Computed values

Within WC+SOC, Pt8In2Te (P4/mmm) is found to have an electronic density of states near the Fermi level (within about 0.4 eV) of 0.405 states/eV per atom.
tetragonal ordered Zr0.5Ti0.5O2 (I-4m2, #119) (+2% biaxial strain in the (001) plane, other dimensions held) was studied in PET-MAD-S 1.6 (machine-learned potential), where its strain energy per atom equals 13.56 meV per atom and its average of the two in-plane principal stresses (tension taken as positive) equals 8.052 GPa.
monoclinic ordered GaTe0.25Se0.75 (P2/m, #10) (+4.5% biaxial strain in the (001) plane) was studied in r2SCAN+D3(BJ), where its strain energy per atom equals 33.57 meV per atom and its average of the two in-plane principal stresses (tension taken as positive) equals 4.328 GPa.
Within DFT (PBE), monoclinic As3 Ga6 P2 Sb1 (Cm, #8) (remark: doubtful: the gap is so narrow that the bands may be inverted) is found to have a harmonic mean of the directional hole effective masses of 0.094 mₑ.
trigonal Al1 As1 In2 P2 (P3m1, #156) was studied in MACE-MPA-0+D3(BJ) (machine-learned potential), where its volume per atom equals 24.6 Å^3/atom.
Within PET-OMat-S (machine-learned potential), tetragonal Cr1 N2 Zr1 (P4/mmm, #123) (remark: without LO-TO splitting) is found to have an ω_max(Γ) of 528 cm^-1.
Within MACE-MPA-0 (machine-learned potential), tetragonal ordered Ge0.5Sn0.5S2 (I-4, #82) is found to have an E_form of -0.33 eV atom⁻¹.
Within DFT (r2SCAN), a sheet of LaYGeI2 (+0.75% biaxial strain in its plane) is found to have a harmonic mean of the directional hole effective masses of 0.552 mₑ, a strain energy per atom of 0.903 meV per atom and an average in-plane stress σ2D (+ tensile, − compressive) of 0.612 N/m.
Within PW91, rhombohedral Al3 Co2 Ni2 (R-3m, #166) is found to have a magnetization M of 0.42 μB/atom.
Within DFT (r2SCAN), RhCo (R-3m) is found to have an electronic density of states near the Fermi level (within about 0.4 eV) of 1.003 states/eV per atom, a degree of spin polarisation around EF of -53.93 % and a largest atomic spin magnetic moment of 2.121 μ_B.
Within PBE+U, cubic Ag4 Cr1 F7 (F-43m, #216) is found to have a volume per atom of 18.8 Å^3/atom.
Within DFT (PBEsol), tetragonal C1 Ge1 Si2 (I-42d, #122) (-1.5% biaxial strain in the (100) plane) is found to have a c lattice constant of 9.475 Å, a density of 3.994 g/cm^3, an average nearest-neighbor distance ⟨dNN⟩ of 2.033 Å, a minimum first-shell coordination distance d_min of Ge of 2.351 Å, a first-shell Ge bond distance (max.) of 2.355 Å and a strain along the (100) plane normal of 1.120 %.
tetragonal Hf1 O8 Sn3 (P-42m, #111) (at 2 GPa) was studied in revPBE (remark: doubtful), where its harmonic mean of the directional hole effective masses equals 1.501 mₑ.
An atomically thin sheet of S1 Se5 Sn3 (+1% biaxial strain in its plane) was studied in HSE03, where its computed Eg^dir equals 1.373 eV.
Ge7C (C2/m) (+2.25% biaxial strain in the (001) plane) was studied in DFT (PBEsol), where its volume per atom equals 20.5 Å^3/atom.
Within DFT (PBEsol), cubic perovskite BiAlO3 is found to have a lowest zone-center optical phonon frequency (negative if imaginary) of -164.2 cm^-1, an average electronic part of the relative permittivity of 8.161, a direction-averaged n(0) of 2.857 and a linear birefringence (e-ray index minus o-ray index) of 0.000.
cubic Dy2 Ir1 Ni1 (Fm-3m, #225) (+0.5% uniaxial strain along [001]) was studied in DFT (PBEsol) (remark: doubtful: the cells may be in different spin or electronic states, so their differences needn't come from the stated change), where its electronic density of states near the Fermi level (within about 0.2 eV) equals 3.194 states/eV per atom, its average vF equals 1.059 10⁵ m/s, its degree of spin polarisation around EF equals -85.54 %, its strain energy per atom equals -29.80 meV per atom and its longitudinal stress in uniaxial tension (+) or compression (−) equals -0.407 GPa.
trigonal Al1 Ga1 In1 N3 (P3m1, #156) was studied in RPBE, where its E_form equals -0.35 eV atom⁻¹.
GeSi3C4 (P3m1) (-1% biaxial strain in the (0001) plane) was studied in GFN1-xTB (tight binding), where its volume per atom equals 11.3 Å^3/atom.
Within GFN1-xTB (tight binding), rhombohedral B4 Ga1 N3 P2 (R3m, #160) (remark: without LO-TO splitting) is found to have an ω_max(Γ) of 1033 cm^-1.
Within DFT (PBE), tetragonal Ba2 O6 Ru1 Ti1 (P4/mmm, #123) is found to have an electronic density of states near the Fermi level (within about 0.2 eV) of 0.448 states/eV per atom.
orthorhombic Ga1 N7 Sc6 (Immm, #71) was studied in DFT (PBE), where its volume per atom equals 11.3 Å^3/atom.
Within PBE0@PBE, an atomically thin sheet of S1 Sb4 Se3 Te2 is found to have a computed Eg^dir of 1.663 eV.
Within r2SCAN+D3(BJ), trigonal Cu2 In1 O4 Sc1 (P-3m1, #164) (remark: without LO-TO splitting) is found to have an ω_max(Γ) of 746 cm^-1.